Calculated properties

Sr2Cu3O5 in Cmmm (-2% biaxial strain in the (010) plane) was studied in PBEsol+DMFT, where its largest lasting moment of a d shell in the paramagnet equals 0.316 μB, its largest instantaneous moment of a d shell equals 0.902 μB and its mass enhancement of the quasiparticles equals 2.840.
Within PBEsol+DMFT, Nb2N in I4_1/amd, no. 141 is found to have a largest lasting moment of a d shell in the paramagnet of 0.080 μB, a largest instantaneous moment of a d shell of 1.667 μB and a mass enhancement of the quasiparticles of 1.102.
Co3Se2 in Cmcm, no. 63 was studied in PBEsol+DMFT, where its largest lasting moment of a d shell in the paramagnet equals 0.403 μB, its largest instantaneous moment of a d shell equals 1.475 μB and its mass enhancement of the quasiparticles equals 1.735.
Within PBEsol+DMFT, MnNi2As in P4/mmm, no. 123 is found to have a largest lasting moment of a d shell in the paramagnet of 2.921 μB and a largest instantaneous moment of a d shell of 3.217 μB.
TaPd7 in Fm-3m, no. 225 was studied in PBEsol+DMFT, where its largest lasting moment of a d shell in the paramagnet equals 0.051 μB, its largest instantaneous moment of a d shell equals 0.719 μB and its mass enhancement of the quasiparticles equals 1.063.
ZnMn2TiO6 in R3, no. 146 (-1.5% biaxial strain in the (0001) plane) was studied in PBEsol+DMFT, where its largest lasting moment of a d shell in the paramagnet equals 4.769 μB and its largest instantaneous moment of a d shell equals 4.793 μB.
Within PBEsol+DMFT, DyRu2Si2 in I4/mmm, no. 139 is found to have a largest lasting moment of a d shell in the paramagnet of 0.068 μB, a largest instantaneous moment of a d shell of 1.423 μB and a mass enhancement of the quasiparticles of 1.074.
In2Ti2O7 in C2/m, no. 12 was studied in PBEsol+DMFT, where its largest lasting moment of a d shell in the paramagnet equals 0.000 μB and its largest instantaneous moment of a d shell equals 1.195 μB.
Ni4Pt4Cu in I4/mmm, no. 139 (-1.5% biaxial strain in the (110) plane) was studied in PBEsol+DMFT, where its largest lasting moment of a d shell in the paramagnet equals 0.360 μB, its largest instantaneous moment of a d shell equals 1.046 μB and its mass enhancement of the quasiparticles equals 1.764.
Within PBEsol+DMFT, MnNi12Ag3 in P4/mmm, no. 123 is found to have a largest lasting moment of a d shell in the paramagnet of 3.341 μB and a largest instantaneous moment of a d shell of 3.541 μB.
Within PBEsol+DMFT, YMnFeSi2 in F222, no. 22 (F222 order) is found to have a largest lasting moment of a d shell in the paramagnet of 1.920 μB and a largest instantaneous moment of a d shell of 2.564 μB.
Within PBEsol+DMFT, FeCo2S4 in C2/m, no. 12 is found to have a largest lasting moment of a d shell in the paramagnet of 0.617 μB, a largest instantaneous moment of a d shell of 1.691 μB and a mass enhancement of the quasiparticles of 1.652.